full-Heusler AlCo2Fe, point defect Li_Co, Li doping level: 12.5% / r²SCAN / lattice constant a 5.680 Å / mean distance from the doped site to its 8 nearest neighbours 2.478 Å / change in volume per atom 1.216 %
orthorhombic ordered Sn0.6Ge0.4 (No. 22), point defect Si_Sn (site 2 of 3), 1 out of 18 / r²SCAN / lattice constant a 6.176 Å / lattice constant b 6.177 Å / lattice constant c 30.95 Å / mean distance from the doped site to its 4 nearest neighbours 2.541 Å / change in volume per atom -1.903 %
KI (Fm-3m) / GGA-PBEsol / lattice constant a 7.014 Å / density 3.195 g/cm³ / mean distance to the nearest neighbour 3.507 Å / mean distance from I to its 6 nearest neighbours 3.507 Å [observed: a = 7.05 Å (298 K), density = 3.13 g/cm³ (theoretical density)]
Zr5AlPb2 (C2/c), Ge substituting for Al, 1 in 4 / r²SCAN / lattice constant a 12.61 Å / lattice constant b 11.31 Å / lattice constant c 5.567 Å / mean distance from the doped site to its 10 nearest neighbours 2.870 Å / change in volume per atom -0.463 %
trigonal ordered PtS0.4Se0.6Te (No. 156) / r2SCAN+D3(BJ) / lattice constant a 3.873 Å / lattice constant c 25.15 Å
tetragonal CaIn12La3 (No. 123) / r²SCAN / lattice constant a 4.753 Å / lattice constant c 18.98 Å
SbSeCl, S substituting for Cl in a sheet, 1 in 12 / r²SCAN / lattice constant a 4.023 Å / height between the outermost atoms 3.492 Å / mean distance from the doped site to its 3 nearest neighbours 2.620 Å / change in area per atom 0.859 %
In2Rh, (10-10)-oriented film, film thickness ~13 Å / GGA-PBEsol / lattice constant a 3.580 Å / lattice constant b 7.379 Å / mean distance to the nearest neighbour 2.709 Å / height between the outermost atoms 11.29 Å
tetragonal ordered In0.25Ga0.5Al0.25As (No. 121) / r²SCAN / lattice constant a 5.775 Å / lattice constant c 11.56 Å
Ta3CrAl2C2 (P3m1) / r²SCAN / lattice constant a 3.036 Å / lattice constant c 13.52 Å
tetragonal Co3Fe6NiPt2 (No. 99), point defect Cu_Co (14-fold site), Cu doping level: 8.33% / GGA-PBEsol / lattice constant a 2.691 Å / lattice constant c 19.57 Å / mean distance from the doped site to its 14 nearest neighbours 2.602 Å / change in volume per atom 0.321 %
NbNiB2 (Pnma) / r²SCAN / lattice constant a 5.997 Å / lattice constant b 3.125 Å / lattice constant c 8.159 Å / density 7.525 g/cm³ / mean distance to the nearest neighbour 2.009 Å / shortest distance between two atoms 1.813 Å
orthorhombic Pd3Se (No. 63) / r²SCAN / lattice constant a 7.677 Å / lattice constant b 5.586 Å / lattice constant c 6.218 Å
tetragonal CoGe2RuSr (No. 119) / r²SCAN / lattice constant a 4.153 Å / lattice constant c 10.67 Å / density 7.092 g/cm³ / mean distance to the nearest neighbour 2.565 Å / shortest distance between two atoms 2.381 Å
Ga2Al2PSb3 (Cm) / HSE / lattice constant a 14.02 Å / lattice constant b 4.225 Å / lattice constant c 7.336 Å / density 4.577 g/cm³ / mean distance to the nearest neighbour 2.523 Å / β of the conventional cell 100.1 °
orthorhombic AsCuSe2 (No. 62) / r2SCAN+D3(BJ) / lattice constant a 6.174 Å / lattice constant b 3.810 Å / lattice constant c 14.73 Å